| Formula | Space group | System | Method | Remark | Result |
|---|---|---|---|---|---|
| ZnO (zinc oxide) | - | Pt_Zn, in its lowest form at each charge | HSE06 hybrid DFT | the spin is unsure; not checked against measurements | Ω_rel for q = +2 with EF at the valence-band maximum 13.1 Å3; defect relaxation volume in charge state +2 at EF = E_CBM 18.3 Å3; gradient of formation energy against tensile biaxial strain, (001) plane, charge +2, p-type limit (EF at VBM) -215 meV/%; rate of change of formation energy with axial tensile strain, stress applied along [100] only, charge +2, electron chemical potential at the valence band maximum -61 meV/% |
| amorphous In-Ga-Zn-O (In:Ga:Zn = 1:1:2) | - | O atom (neighbours Ga at 1.87 Å (which has 4 O), Zn at 1.98 Å (4 O), In at 2.12 Å (4 O), Zn at 2.20 Å (5 O); 3.85 Å from the defect) at an O vacancy holding one H (charge 0; as H on metal; the missing O was bonded to 2 In and 2 Zn; nearest metals In at 2.0 Å, Zn at 2.1 Å, In at 2.2 Å, Zn at 2.2 Å and Zn at 3.5 Å) | LAK on r2SCAN geometries | a learned potential made the glass; this form is never the stable one in HSE06 | s-like net spin within the atom's PAW radius 0.006 electrons; p-electron spin moment of the atom within its PAW sphere 0.053 electrons |
| a-GaZnO (Ga:Zn = 1:5) | - | Zn atom (bonded to 4 O; 3.70 Å from the defect) at an O vacancy (charge +2; the missing O was bonded to 4 Zn; nearest metals Zn at 2.0 Å, Zn at 2.2 Å, Zn at 2.6 Å, Zn at 2.9 Å and Zn at 3.3 Å) | HSE06 on r2SCAN geometries | such values missed their lab check; a learned potential made the glass | nuclear quadrupole coupling constant C_Q of ⁶⁷Zn -30.8 MHz |
| TaSi₂ (tantalum disilicide) | P6₂22, hexagonal | free-standing (0001) slab, 1.09 nm thick,, 5 atomic layers, 300 K, current along [10-10] | PBEsol on rescaled r2SCAN geometries | not checked against measurements | ballistic conductance per unit width at E − EF = -0.2 eV 7.16 G₀/nm; ballistic conductance per unit width at E − EF = -0.1 eV 7.80 G₀/nm; ballistic conductance per unit width at E − EF = +0.1 eV 8.65 G₀/nm; ballistic conductance per unit width at E − EF = +0.2 eV 7.73 G₀/nm |
| gaseous Ge(OH)(hfac) | - | name: (hexafluoroacetylacetonato)(hydroxo)germanium | binary-encounter-Bethe (BEB) theory on G0W0 levels//ωB97X-D3(BJ) | not checked against measurements | σ_ion (total, electron impact, 100 eV) 22.9 Å²; σ_ion (total, electron impact, 200 eV) 20.2 Å²; σ_ion (total, electron impact, 500 eV) 12.9 Å²; σ_ion (total, electron impact, 1000 eV) 8.13 Å² |
| ZrCl₄ adsorbed on the unterminated zinc blende ZnS(110) surface | - | coverage 0.82 per nm², intact | r2SCAN+rVV10 | this method missed its lab check | Ead (negative values indicate attraction to the surface) -1.36 eV |
| fluorine-doped 2H-WSe₂ (P63/mmc) at a doping level of 6.7×10²⁰ atoms/cm³ (2.08% Se-site substitution) | - | bulk layered crystal, periodic array of neutral dopants, at the undoped r2SCAN+rVV10 lattice, site symmetry m, no spin-orbit coupling | LAK on r2SCAN+rVV10 geometries | not checked against measurements; another form is close in energy, and other methods may prefer it | calculated ⟨E⟩ − Ev of the majority-spin impurity band in the bandgap 0.21 eV; calculated onset of the in-gap majority-spin impurity band (VBM set to zero) 0.16 eV; calculated upper limit of the majority-spin band of impurity gap states above the valence-band maximum (VBM) 0.23 eV; fractional occupation of the majority-spin impurity band in the band gap 100 %; F contribution to the majority-spin impurity band in the band gap 6 %; contribution from the neighbours of F to the impurity band in the band gap (majority spin) 60 % |
| Al(N(CH3)2)2(Me-amd) adsorbed on Al-terminated Ni2Al3(10-11) | - | Me-amd: N,N'-dimethylacetamidinate | rev-vdW-DF2 | this method missed its lab check | adsorption energy, with more negative values meaning stronger binding -3.20 eV; reaction energy to form it from solid aluminum and gaseous CH₄, NH₃ and H₂ 3.51 eV |
| CuI (copper(I) iodide) | F-43m, cubic | in tension along [111], other stresses relaxed | RPBE | - | true stress in tension at 8.4% strain 3.23 GPa; true stress in tension at 8.8% strain 1.41 GPa; true stress in tension at 10% strain 0.15 GPa |
| a-InGaO (In:Ga = 1:5) | - | O atom (bonded to 1 In and 2 Ga at 1.87 to 2.16 Å) (the lower in coupling of 2 such), defect-free, quenched sample 7 | LAK on r2SCAN geometries | such values missed their lab check; a learned potential made the glass | ¹⁷O C_Q -5.21 MHz |
| gas-phase dissociation VCp(OH)⁻ → VCp + OH⁻ | - | - | ωB97M-V//ωB97X-D3(BJ) | not checked against measurements; the ion is at best metastable | D(0 K) 3.47 eV |
| β-ZrF₄(100) slab with one ZrF₄ unit added | - | added Zr atom (originally bonded to 6 F) carrying 4 HCOO (the surface has 4 F fewer), 1.54 nm² cell | r2SCAN+rVV10 | - | QTAIM charge of the Zr atom 2.83 e; total Bader charge of the ligands -2.63 e; Δz of the Zr atom (positive outward) 0.45 angstrom; minimum bond length of the Zr atom to the surface 2.09 angstrom; number of remaining Zr–surface bonds 2 |
| gaseous Hf(NMe2) | - | name: (dimethylamido)hafnium | G0W0@ωB97X-D3(BJ)//ωB97X-D3(BJ) | not checked against measurements | EB of occupied level 7 (numbered from the HOMO, degenerate levels grouped) 14.1 eV; EB of occupied level 8 (numbered from the HOMO, degenerate levels grouped) 15.3 eV; EB of occupied level 9 (numbered from the HOMO, degenerate levels grouped) 15.8 eV; EB of occupied level 10 (numbered from the HOMO, degenerate levels grouped) 15.9 eV; EB of occupied level 11 (numbered from the HOMO, degenerate levels grouped) 20.1 eV; EB of occupied level 12 (numbered from the HOMO, degenerate levels grouped) 23.1 eV |
| hydrogen-passivated Si₀.₅Ge₀.₅(100)-2×1 surface with a single H bonded to every dimer atom | - | etch step (*Si)2Si(OH)2 + H2O(g) + H2O(g) → (*Si)Si(OH)3 + *SiH + H2O(g) (H2O breaking the Si-Si back bond, with a second H2O as the proton's relay; once the site has reacted with 1 H2O), at the Si that starts bonded to O at 1.64, O at 1.65, Si at 2.36 and Si at 2.36 Å, whose 2.36 Å bond breaks, 1.22 nm² cell | transition-state theory on HSE06-D3(BJ)//r2SCAN+rVV10 | r2SCAN+rVV10 missed its lab check on barriers; one random arrangement of the alloy | log₁₀ of the surface reaction rate constant k (s⁻¹) from the adsorbed state at 25 °C -13.8; log₁₀ of the surface reaction rate constant k (s⁻¹) from the adsorbed state at 250 °C -3.2; log₁₀ of the surface reaction rate constant k (s⁻¹) from the adsorbed state at 600 °C 2.4 |
| breaking of the Si-O bond by H2O attack on Si(CH₃)₂F-OSiH₃ (a molecular model of low-k organosilicate) in aqueous media | - | 3 further explicit waters, in pure water, associative path | PBE0-D3(BJ)/SMD//B3LYP-D4 | this method missed its lab check; no saddle was found, so a constrained structure stands in for it; in ωB97M-V/SMD it lies below a neighboring minimum, so is no barrier from that side | free energy of the Si–O bond-forming transition state TS1 relative to the isolated reactants at 25 °C 88.8 kJ/mol |
| (001)-oriented polar orthorhombic HfO₂ (space group Pca2_1) between short-circuited (110)-oriented molybdenum electrodes | - | 8 cation planes thick, bcc Mo strained to fit the film, abrupt single-domain model, polarization counted from cubic fluorite, with 1/2 O removed for each outermost cation at its top interface, polarized toward the top interface, planes counted from the interface that the polarization points away from | r2SCAN+rVV10 | not checked against measurements | layer-averaged cation Bader charge (cation layer 7) 2.64 e; layer-averaged cation Bader charge (cation layer 8) 2.04 e |
| the reaction H2* → 2 H* on Mo(321) precovered with 6.3 I per nm² | - | 1.11 nm² cell | RPBE//rev-vdW-DF2 | an adsorbed state may be short-lived; getting through the layer probably has a higher barrier; the saddle is mainly another motion than the bond's breaking | energy barrier for the surface reaction from the adsorbed initial state 0.24 eV |
| 4H-silicon carbide | P6₃mc, hexagonal | Cl_C–V_Si, in its lowest form at each charge | HSE06 hybrid DFT | not checked against measurements | algebraically smallest eigenvalue of Pij, the elastic dipole tensor, in the -1 charge state with EF at the valence-band edge (positive if the crystal expands) 4.7 eV; intermediate principal value of the force dipole tensor (elastic dipole, positive for dilation of the crystal) in the -1 charge state, EF at the valence band top 13.1 eV; largest eigenvalue of the defect force-dipole tensor at charge -1, with the Fermi level at the valence band edge (positive when the defect expands the lattice) 16.2 eV |
| Ge (germanium) | - | Al_Ge–N_Ge, at the measured lattice, charge -2, Cs symmetry, local vibrational mode: the 3rd highest of 5 | r2SCAN meta-GGA | the cell may be too small | isotopic shift in harmonic frequency on replacing the defect's ¹⁴N with ¹⁵N -1.1 cm^-1 |
| Ge(C₃H₄O₃)(OH)₄²⁻ ion in water solution | - | octahedral, singlet, ligand bound by 1 alcohol O and 1 carboxyl O; ligand, in any protonation state: L-lactate | ωB97M-V/SMD//B3LYP-D4 with no outer waters | - | Wiberg bond index (WBI) of the Ge–O(alcohol) bond to the ligand 0.54; Ge–O(carboxyl) Wiberg bond index 0.37; smallest Wiberg bond order among the Ge–OH bonds 0.55; largest Ge–hydroxide Wiberg bond order 0.59 |
| amorphous In-Ga oxide (In:Ga = 1:1) | - | In atom (with a share of the trapped electrons; neighbours O at 2.12, 2.20, 2.25, 2.40 and 2.59 Å; nearest metal In at 2.70 Å; 2.92 Å from the defect) at interstitial H (charge -1; as a hydroxyl; nearest metals Ga at 2.3 Å, Ga at 2.6 Å, In at 2.6 Å, In at 2.9 Å and Ga at 3.1 Å) | HSE06 ΔSCF on r2SCAN geometries | not checked against measurements; a learned potential made the glass; metals trap two of the electrons, and in HSE06 such forms are almost never as stable as charge +1; includes a lasting rearrangement of the glass; without the cell's charged background, about 0.2 eV higher per unit of positive charge | core-electron binding energy shift ΔCEBE of In 3d from the In mean in the defect-free film -0.07 eV |
| Si(111) surface covered with adsorbed chlorine | - | reaction BH3(g) + Cl* → BH2* + HCl(g) (exchange with a surface group; the two bonds swap partners) at a surface Si atom, 1.15 nm² cell | r2SCAN+rVV10 | not checked against measurements | reaction energy from separated reactants to separated products 0.68 eV |
| single-electron reduction of [Cu(C₆H₅N₃)₂(H₂O)₄]²⁺ to [Cu(C₆H₅N₃)₂(H₂O)]⁺ with dissociation of 3 H₂O (aq) | - | ligand, in any protonation state: benzotriazole | LC-ωPBE-D3(BJ)/SMD//B3LYP-D4 with no outer waters and a literature proton hydration energy | the same calculation in ωB97M-V/SMD missed its lab check; the method's mean absolute error on like measurements is 0.44 V | standard half-cell reduction potential versus SHE 0.94 V |
| gaseous YH(OiPr)2 | - | name: hydridodiisopropoxoyttrium | binary-encounter-Bethe (BEB) theory on G0W0 levels//ωB97X-D3(BJ) | not checked against measurements | σ_ion (total, electron impact, 70 eV) 26.5 Å²; σ_ion (total, electron impact, 100 eV) 25.9 Å²; σ_ion (total, electron impact, 200 eV) 20.6 Å²; σ_ion (total, electron impact, 500 eV) 12.2 Å²; σ_ion (total, electron impact, 1000 eV) 7.38 Å² |